Task: estimate the r2SCAN+U+rVV10 result for K₂NaCuCl₅ (space group Cmc2₁).
Answer: ⟨V_Bader⟩(K) 20.3 Å^3, ⟨V_Bader⟩(Na) 9.4 Å^3, ⟨V_Bader⟩(Cu) 12.0 Å^3 and ⟨V_Bader⟩(Cl) 31.8 Å^3

Q: What does r2SCAN+rVV10 give for K4Pu3HfS8 (space group R-3m)?
A: The mean Bader effective charge Q_B of K is 0.80 e, the mean Bader effective charge Q_B of Pu is 1.72 e, the mean Bader effective charge Q_B of Hf is 2.23 e and the mean Bader effective charge Q_B of S is -1.32 e.

Q: What does r²SCAN give for Ra4SrH10 (space group R-3m)?
A: The E above hull is 49 meV per atom, the E_coh per atom is 2.58 eV per atom, the calculated density is 5.02 g/cm³ and the ΔE_f with SOC is -0.514 eV per atom.

Q: What does r²SCAN give for TlAgO₂ (space group R3̄m)?
A: The mean Bader effective charge Q_B of Tl is 1.61 e, the mean Bader effective charge Q_B of Ag is 0.52 e and the mean Bader effective charge Q_B of O is -1.06 e.